Compound & Space group & Case & Method & Shortest Zn–Se bond length, q = +2 [Å] & Shortest Zn–As bond length, q = 0 [Å] \\
\hline
monoclinic As2Se3 & P21/c & interstitial Zn & r²SCAN+rVV10 & 2.57 & 2.41 \\